DFT results

Task: estimate the PBEsol ΔSCF on r2SCAN+rVV10 geometries result for a Cl atom (in Cl3Ti; bonded to Ti, and to Zr of the surface; Cl-Ti 2.36 Å, Cl-surface Zr 2.72 Å) of the adsorbed product of the step O-H* + TiCl4 → O-TiCl3* + HCl on hydroxylated monoclinic ZrO2(-111), with 4.5 bridging OH per nm² (coverage 0.75 per nm²) (remark: not checked against measurements; the product may have lower forms).
Answer: core-level Cl 2p3/2 binding-energy shift (relative to Cl bonded to Ti in gaseous TiCl4) -2.12 eV

Task: estimate the PBEsol ΔSCF on r2SCAN+rVV10 geometries result for a Cl atom (in ClMoO2; bonded to Mo) of the adsorbed product of the step MoO2Cl2 → MoO2Cl* + Cl* on pristine cobalt (0001) substrate (coverage 1.19 per nm²) (remark: not checked against measurements; the product may have lower forms).
Answer: core-level Cl 2p3/2 binding-energy shift (relative to Cl bonded to Mo in gaseous MoO2Cl2, after adding the adsorbate-free surface's work function) -2.95 eV

Task: estimate the HSE06 ΔSCF on r2SCAN+rVV10 geometries result for a Cl atom (bonded to Ta, and to Hf of the surface; Cl-Ta 2.41 Å, Cl-surface Hf 2.79 Å) of intact adsorbed TaCl5 on bare m-HfO₂(001) surface (coverage 0.95 per nm²) (remark: not checked against measurements; the surface is metastable, as it has a lower form; at best metastable, as a reacted form is lower).
Answer: core-level Cl 2p3/2 binding-energy shift (relative to Cl bonded to Ta in gaseous TaCl5, a mean over 5 such atoms) -0.71 eV

Task: estimate the RPBE ΔSCF on r2SCAN+rVV10 geometries result for a Cl atom (in ClO2W; bonded to W) of reacted WO2Cl2 (split into ClO2W (on Cu) and Cl (on Cu)) on pristine copper (111) substrate (coverage 1.14 per nm²) (remark: not checked against measurements; other products may be lower).
Answer: core-level Cl 2p3/2 binding-energy shift (relative to Cl bonded to W in gaseous WO2Cl2, after adding the adsorbate-free surface's work function) -3.12 eV

Task: estimate the HSE06 ΔSCF on r2SCAN+rVV10 geometries result for a Cl atom (bonded to Si, and to Si of the surface; Cl-Si 2.18 Å, Cl-surface Si 2.19 Å; one of 2 alike) of intact adsorbed Si2Cl6 on bare β-Si₃N₄ (0001) surface (coverage 0.67 per nm²) (remark: not checked against measurements; the surface is metastable, as it has a lower form; partly dissociated, with a bond stretched by over 18%; at best metastable, as a reacted form is lower).
Answer: core-level Cl 2p3/2 binding-energy shift (relative to Cl bonded to Si in gaseous Si2Cl6) -0.50 eV

Q: What does RPBE ΔSCF on r2SCAN+rVV10 geometries give for a Cl atom (in Cl3Hf; bonded to Hf, and to 2 W of the surface) of the adsorbed product of the step HfCl4 → HfCl3* + Cl* on W(110) with one threefold-site O atom per two top-layer W atoms (2×1 periodicity) (coverage 0.88 per nm²) (remark: not checked against measurements; the product may have lower forms)?
A: The core-level Cl 2p3/2 binding-energy shift (relative to Cl bonded to Hf in gaseous HfCl4, after adding the adsorbate-free surface's work function) is -2.17 eV.

Q: What does r2SCAN ΔSCF on r2SCAN+rVV10 geometries give for a Cl atom (bonded to Hf, and to Mo of the surface) of intact adsorbed HfCp2Cl2 on Mo(110) with one threefold-site O atom per two top-layer Mo atoms (2×1 periodicity) (coverage 0.89 per nm²) (remark: not checked against measurements)?
A: The core-level Cl 2p3/2 binding-energy shift (relative to Cl bonded to Hf in gaseous HfCp2Cl2, after adding the adsorbate-free surface's work function) is -0.30 eV, the initial-state part of the Cl 2p3/2 shift (relative to Cl bonded to Hf in gaseous HfCp2Cl2, after adding the adsorbate-free surface's work function) is 1.93 eV and the final-state (screening) part of the Cl 2p3/2 shift (relative to Cl bonded to Hf in gaseous HfCp2Cl2, after adding the adsorbate-free surface's work function) is -2.23 eV.

Task: estimate the PBEsol ΔSCF on r2SCAN+rVV10 geometries result for a Cl atom (in Cl4Ta; bonded to Ta; Cl-Ta 2.42 Å) of reacted TaCl5 (split into Cl4Ta (on O and Zn) and Cl (on Zn)) on hydroxylated wurtzite ZnO(0001), with 5.6 bridging OH per nm² (coverage 0.92 per nm²) (remark: not checked against measurements; the slab has an unscreened polarization field; other products may be lower).
Answer: core-level Cl 2p3/2 binding-energy shift (relative to Cl bonded to Ta in gaseous TaCl5, a mean over 5 such atoms) -4.68 eV

Q: What does PBEsol ΔSCF on r2SCAN+rVV10 geometries give for a Cl atom (bonded to Zr, and to Al of the surface; one of 2 alike) of intact adsorbed ZrCl4 on bare amorphous Al₂O₃ substrate (coverage 0.90 per nm²) (remark: not checked against measurements; one small patch, and a learned potential made the glass; at best metastable, as a reacted form is lower)?
A: The core-level Cl 2p3/2 binding-energy shift (relative to Cl bonded to Zr in gaseous ZrCl4) is -0.67 eV.

Task: estimate the HSE06 ΔSCF on r2SCAN+rVV10 geometries result for a Cl atom (bonded to W; accepting an H bond from O; one of 2 alike) of intact adsorbed WCl5 on α-cristobalite SiO₂(101) slab with single (Q3) silanols at a coverage of 4.9 nm⁻² (coverage 0.61 per nm²) (remark: not checked against measurements).
Answer: core-level Cl 2p3/2 binding-energy shift (relative to Cl bonded to H in gaseous HCl) -2.97 eV

Task: estimate the PBEsol ΔSCF on r2SCAN+rVV10 geometries result for a Cl atom (bonded to Al, and to Ta of the surface) of intact adsorbed AlMe2Cl on clean c-TaN(100) with a distorted structure (coverage 0.65 per nm²) (remark: not checked against measurements; the thin slab distorts; the surface is metastable, as it has a lower form; the slab is probably too thin, so it may be 0.4 eV off).
Answer: core-level Cl 2p3/2 binding-energy shift (relative to Cl bonded to Al in gaseous AlMe2Cl, after adding the adsorbate-free surface's work function) -1.73 eV

Q: What does r2SCAN ΔSCF on r2SCAN+rVV10 geometries give for a Cl atom (bonded to Ta; one of 5 alike) of intact adsorbed TaCl5 on OH- and H-passivated Si(100)-2×1 (one of each per dimer, OH lining one side of the row and H the other) (coverage 0.85 per nm²) (remark: not checked against measurements; the surface is metastable, as it has a lower form)?
A: The core-level Cl 2p3/2 binding-energy shift (relative to Cl bonded to Ta in gaseous TaCl5, a mean over 5 such atoms) is -2.53 eV, the initial-state part of the Cl 2p3/2 shift (relative to Cl bonded to Ta in gaseous TaCl5, a mean over 5 such atoms) is -1.06 eV and the final-state (screening) part of the Cl 2p3/2 shift (relative to Cl bonded to Ta in gaseous TaCl5, a mean over 5 such atoms) is -1.47 eV.

Q: What does r2SCAN ΔSCF on r2SCAN+rVV10 geometries give for a Cl atom (in ClH2Si; bonded to Si, and to Pt of the surface) of the adsorbed product of the step SiH2Cl2 → SiH2Cl* + Cl* on pristine platinum (111) substrate (coverage 0.94 per nm²) (remark: not checked against measurements; the program warned about the relaxation's electronic state; the product may have lower forms)?
A: The core-level Cl 2p3/2 binding-energy shift (relative to Cl bonded to Si in gaseous SiH2Cl2, after adding the adsorbate-free surface's work function) is -2.03 eV, the initial-state part of the Cl 2p3/2 shift (relative to Cl bonded to Si in gaseous SiH2Cl2, after adding the adsorbate-free surface's work function) is 1.00 eV and the final-state (screening) part of the Cl 2p3/2 shift (relative to Cl bonded to Si in gaseous SiH2Cl2, after adding the adsorbate-free surface's work function) is -3.03 eV.

Q: What does PBEsol ΔSCF on r2SCAN+rVV10 geometries give for a Cl atom (in Cl3Si; bonded to Si, and to Ti of the surface; one of 2 alike) of the adsorbed product of the step SiCl3* → SiCl2* + Cl* (earlier: Si2Cl6 dissociates at its bond to SiCl3; SiCl3 = trichlorosilyl) on clean (100) surface of TiN (coverage 0.86 per nm²) (remark: not checked against measurements; the program warned about the relaxation's electronic state; the product may have lower forms)?
A: The core-level Cl 2p3/2 binding-energy shift (relative to Cl bonded to Si in gaseous Si2Cl6, after adding the adsorbate-free surface's work function) is -3.84 eV.

Q: What does HSE06 ΔSCF on r2SCAN+rVV10 geometries give for a Cl atom (in Cl3Si; bonded to Si; one of 3 alike) of reacted SiCl4 (split into Cl3Si (on O) and Cl (with no bond to the surface)) on amorphous Ta2O5 with 4.7 OH per nm² (coverage 0.79 per nm²) (remark: not checked against measurements; one small patch, and a learned potential made the glass; the surface is metastable, as it has a lower form; other products may be lower)?
A: The core-level Cl 2p3/2 binding-energy shift (relative to Cl bonded to Si in gaseous SiCl4) is -2.44 eV.

Q: What does PBEsol ΔSCF on r2SCAN+rVV10 geometries give for a Cl atom (bonded to N of the surface) of reacted Cl2 (split into Cl (on Al) and Cl (on N)) on bare AlN(10-10) (coverage 1.08 per nm²) (remark: not checked against measurements; other products may be lower; less sure, as electrons probably drifted into a level that the hole pulls down)?
A: The core-level Cl 2p3/2 binding-energy shift (relative to Cl bonded to Cl in gaseous Cl2) is -2.38 eV.